(1 0 0) D023 TiAl3 surface, thickness t = 7.8 Å
functional: DFT-PBE
mean nearest-neighbour distance: 2.752 Å
film thickness measured between the outermost atomic centers: 6.181 Å
shortest interatomic distance: 2.701 Å

(11-20) layered LiCoO2 surface, thickness t = 7.0 Å
functional: DFT-PBEsol
mean nearest-neighbour distance: 1.896 Å
film thickness measured between the outermost atomic centers: 5.484 Å
shortest interatomic distance: 1.838 Å